Computed values

Calculations on an O atom (neighbours Ga at 1.92 Å (which has 6 O), In at 2.10 Å (6 O), In at 2.12 Å (6 O)) in a-InGaZnO4 (non-defective cell, melt-quench realization 6, spectrum broadened by 1 eV, photon energies calibrated using the experimental ZnO peak) with r2SCAN with half a core hole (remark: not checked against measurements; a learned potential made the glass) yield an O K-edge σ_abs at peak 1 of 2 of 0.87 Mb and an absolute height of the 2nd of 2 peaks in the oxygen K-edge absorption spectrum of 1.11 Mb.